[optB86b-vdW] Br2SSr2 in R-3m: volume per atom = 32 Å³/atom